{"formula": "alpha-Al2O3", "sg": "R-3c", "case": "Cl on O's site next to Ge on Al's site, charge +1, spin 1/2, about C1 symmetry, nucleus: Cl with 3 Al at 2.12 to 2.25 Å and 1 Ge at 2.38 Å, part of the defect, 2.38 Å from the atom with the most spin", "xc": "DD-PBE0 on HSE06 geometries", "remark": "this charge is never the stable one", "eQV_zz/h for ³⁵Cl [MHz]": 13.6, "local spin population from Voronoi analysis [electrons]": 0.067}